{"compound": "P diffusion along the [11̄00] symmetric tilt boundary with a (112̄1) boundary plane in hcp Ru", "method": "RPBE", "remark": "the same calculation in r2SCAN missed its lab check", "energy difference between substitutional P and the most stable state of P there [eV]": 0.00, "E(P_Ru + V_Ru pair) − E(most stable P state there) [eV]": 1.40, "ΔE of the P interstitial or interstitialcy vs. the most stable P configuration there [eV]": 2.44}